Computed values

At the HSE06 level, the (0001) surface of Au2Ag3 (R-3m) (11.8 Å film) shows a theoretical E_gap of 0.00 eV.
According to rSCAN, MgCd4BeS3Te3 (Cm) has a theoretical E_gap of 1.36 eV.
At the PBEsol level, a slab cut parallel to the (001) plane of Ta5Mo2 (thickness ≈ 14 Å, indexed as {310} in the underlying cubic cell, V substituted for the outermost Ta) shows a theoretical E_gap of 0.00 eV.
According to HISS, the (11-20) surface of Al4NP3 (R3m) (5.5 Å film) has a theoretical E_gap of 1.59 eV.
At the PBEsol level, the (001) facet of CaRhSn2 (Cmcm) (7.5-Å-thick slab) shows a theoretical E_gap of 0.00 eV.
At the HSE06 level, a slab cut parallel to the (101) plane of Mg2PdSn2 (slab thickness of about 9 Å, indexed in the ordered cell, Mg atoms nearest the surface replaced with Zn) shows a theoretical E_gap of 0.00 eV.
According to LDA, Cs2Hg2Br2ICl3 (Pm) has a theoretical E_gap of 2.07 eV.
At the vdW-DF2 level, the (001) facet of NaInSi2O6 (C2/c) (7.7-Å-thick slab) shows a theoretical E_gap of 0.97 eV.
At the HISS level, ZrIrP (Pnma) shows a theoretical E_gap of 0.00 eV.
At the PBEsol level, the (10-10) facet of IrNi5 (P-62m) (15.0-Å-thick slab) shows a theoretical E_gap of 0.00 eV.
At the MS1 level, the (0001) facet of TaIr3 (R-3m) (11.1-Å-thick slab) shows a theoretical E_gap of 0.00 eV.
At the PBEsol level, the (010) surface of LaCrSe3 (Pnma) (5.9 Å film) shows a theoretical E_gap of 0.00 eV.
According to r²SCAN+rVV10, the (11-20) surface of ZnHfN2 (P3m1) (9.7 Å film) has a theoretical E_gap of 2.49 eV.
At the vdW-DF-C09 level, Ti2TaRh3 (P4/mmm) shows a theoretical E_gap of 0.00 eV.
At the HSE06 level, Sr6ZnBi2 (P-62m) shows a theoretical E_gap of 0.00 eV.
According to PBEsol, In3Ga3AsP5 (Pm) has a theoretical E_gap of 0.90 eV.